Computed values

Q: What does r2SCAN+rVV10 give for CdCN2 (11-20) [R-3m] on MoS2 (0001) [P63/mmc]?
A: The W_sep is 0.37 J/m^2, the minimum interfacial distance is 2.94 Å and the dipole potential step across the interface is 0.16 eV.

Task: estimate the r2SCAN+rVV10 result for HoNiSb (110) [F-43m] on InSb (110) [F-43m].
Answer: W_sep 1.75 J/m^2, minimum interfacial distance 2.63 Å and dipole potential step across the interface -0.36 eV

Q: What does r2SCAN+rVV10 give for Y2C (10-14) [R-3m] on Ca4Bi2O (001) [I4/mmm] (remark: this method failed a lab check: work of separation)?
A: The W_sep is 0.78 J/m^2.

Task: estimate the r2SCAN+rVV10 result for FeSi (110) [P213] on Sb2S3 (100) [Pnma].
Answer: W_sep 1.46 J/m^2, minimum interfacial distance 2.07 Å and dipole potential step across the interface 0.68 eV

Task: estimate the r2SCAN+rVV10 result for Fm-3m Li2Te(110) on F-43m CdTe(110).
Answer: W_sep 0.74 J/m^2, minimum interfacial distance 2.78 Å and dipole potential step across the interface -0.53 eV

Q: What does r2SCAN+rVV10 give for LaSe (100) [Fm-3m] on Mo2GaC (0001) [P63/mmc]?
A: The W_sep is 2.25 J/m^2, the minimum interfacial distance is 2.65 Å and the Φ(LaSe) − Φ(Mo2GaC) is -2.52 eV.

Task: estimate the r2SCAN+rVV10 result for CaAg (010) [Cmcm] on Y2SiO5 (11-1) [C2/c] (remark: this method failed a lab check: work of separation).
Answer: W_sep 1.23 J/m^2

Q: What does r2SCAN+rVV10 give for CrSb (10-11) [P63/mmc] on ZnSe2 (100) [Pa-3] (remark: this method failed a lab check: work of separation)?
A: The W_sep is 1.83 J/m^2.

Q: What does r2SCAN+rVV10 give for Co (0001) [P63/mmc] on GeTe (111) [Fm-3m] (remark: this method failed a lab check: work of separation)?
A: The W_sep is 1.50 J/m^2.

Task: estimate the r2SCAN+rVV10 result for BiCuS2 (001) [Pnma] on AlSb (100) [F-43m].
Answer: W_sep 0.83 J/m^2, minimum interfacial distance 2.26 Å and dipole potential step across the interface -0.04 eV

Q: What does r2SCAN+rVV10 give for ScS (100) [Fm-3m] on Co (100) [Fm-3m]?
A: The W_sep is 2.01 J/m^2, the minimum interfacial distance is 2.20 Å and the Φ(ScS) − Φ(Co) is -1.75 eV.

Task: estimate the r2SCAN+rVV10 result for the interface between Mo (110) and Nb2O5 (110) (remark: this method failed a lab check: a work of adhesion's change between two substrates).
Answer: W_sep 1.87 J/m^2, adhesion work (no more than twice the surface energy of the metal) 1.87 J/m^2 and contact angle 117 deg

Task: estimate the r2SCAN+rVV10 result for P4/nmm PaAs2(101) on Pnnm InS(010) (remark: this method failed a lab check: work of separation).
Answer: W_sep 1.57 J/m^2

Task: estimate the r2SCAN+rVV10 result for TaRu (110) [P4/mmm] on Pd3P2S8 (0001) [P-3m1] (remark: this method failed a lab check: work of separation).
Answer: W_sep 2.59 J/m^2

Task: estimate the r2SCAN+rVV10 result for Fm-3m YN(100) on F-43m ZnS(100).
Answer: W_sep 1.15 J/m^2, minimum interfacial distance 1.98 Å and dipole potential step across the interface -1.66 eV

Task: estimate the r2SCAN+rVV10 result for P63mc BeO(10-10) on I4/mmm Rb2CaH4(001).
Answer: W_sep 0.69 J/m^2, minimum interfacial distance 1.75 Å and dipole potential step across the interface 2.71 eV

Task: estimate the r2SCAN+rVV10 result for F-43m YPtSb(100) on P41212 TeO2(101).
Answer: W_sep 1.20 J/m^2, minimum interfacial distance 2.10 Å and dipole potential step across the interface -0.20 eV

Task: estimate the r2SCAN+rVV10 result for La (0001) [P63/mmc] on LaAlO3 (110) [Pm-3m] (remark: this method failed a lab check: work of separation).
Answer: W_sep 1.86 J/m^2

Q: What does r2SCAN+rVV10 give for RuO2 (110) [P42/mnm] on TiAl (001) [P4/mmm]?
A: The W_sep is 6.55 J/m^2, the minimum interfacial distance is 1.83 Å and the Φ(RuO2) − Φ(TiAl) is 0.78 eV.

Q: What does r2SCAN+rVV10 give for ZrPtGe (100) [Pnma] on LiPb (10-11) [R-3m]?
A: The W_sep is 2.49 J/m^2, the minimum interfacial distance is 2.87 Å and the Φ(ZrPtGe) − Φ(LiPb) is -0.44 eV.

Q: What does r2SCAN+rVV10 give for MoP (10-10) [P-6m2] on XeIF7 (001) [I4/m] (remark: this method failed a lab check: work of separation)?
A: The W_sep is 0.12 J/m^2.

Q: What does r2SCAN+rVV10 give for ScAl3N4 (010) [Cm] [wurtzite (11-20)] on Tm2O2S (0001) [P-3m1]?
A: The W_sep is 1.95 J/m^2, the minimum interfacial distance is 1.80 Å and the dipole potential step across the interface is -0.03 eV.

Q: What does r2SCAN+rVV10 give for YOF (0001) [R-3m] on TlInS2 (0001) [P63/mmc]?
A: The W_sep is 0.21 J/m^2, the minimum interfacial distance is 3.20 Å and the dipole potential step across the interface is -0.15 eV.

Q: What does r2SCAN+rVV10 give for Ni3Sn4 (001) [C2/m] on Sb (0001) [R-3m]?
A: The W_sep is 1.00 J/m^2, the minimum interfacial distance is 2.46 Å and the Φ(Ni3Sn4) − Φ(Sb) is 0.17 eV.

Q: What does r2SCAN+rVV10 give for Ta2Si (101) [I4/mcm] on Ba2OTe (001) [P4/nmm] (remark: this method failed a lab check: work of separation)?
A: The W_sep is 0.97 J/m^2.

Task: estimate the r2SCAN+rVV10 result for Pd2Ge (10-10) [P-62m] on AlInP2 (100) [P-4m2] [zincblende (110)] (remark: this method failed a lab check: work of separation).
Answer: W_sep 1.81 J/m^2

Task: estimate the r2SCAN+rVV10 result for AlInP2 (001) [P-4m2] [zincblende (100)] on Al2O3 (100) [C2/m].
Answer: W_sep 0.54 J/m^2, minimum interfacial distance 2.35 Å and dipole potential step across the interface 0.58 eV

Q: What does r2SCAN+rVV10 give for BaSrTi2O6 (100) [I4mm] [perovskite (110)] on ZnS (110) [F-43m]?
A: The W_sep is 0.58 J/m^2, the minimum interfacial distance is 1.99 Å and the dipole potential step across the interface is -1.23 eV.

Task: estimate the r2SCAN+rVV10 result for Ag(111) on CoSi(110) (FeSi structure).
Answer: W_sep 2.07 J/m^2, adhesion work (no more than twice the surface energy of the metal) 2.07 J/m^2, contact angle 48 deg and interlayer distance at the interface 1.76 Å

Task: estimate the r2SCAN+rVV10 result for Pm-3n Nb3Pt(110) on Ia-3 Y2O3(110) (remark: this method failed a lab check: work of separation).
Answer: W_sep 2.07 J/m^2

Task: estimate the r2SCAN+rVV10 result for Ta3N5 (110) [Cmcm] on ZnS (100) [F-43m].
Answer: W_sep 1.08 J/m^2, minimum interfacial distance 2.00 Å and dipole potential step across the interface -0.63 eV

Q: What does r2SCAN+rVV10 give for WC (11-20) [P-6m2] on Co (111) [Fm-3m]?
A: The W_sep is 4.51 J/m^2, the minimum interfacial distance is 1.94 Å and the Φ(WC) − Φ(Co) is -0.46 eV.